CH3F adsorbed on bare monoclinic ZrO2(-111), coverage 0.75 per nm², intact / r²SCAN+rVV10 / shortest bond from adsorbate F to surface Zr 2.35 Å / largest change in C-F bond length on adsorption 0.045 Å / largest change in C-H bond length on adsorption -0.004 Å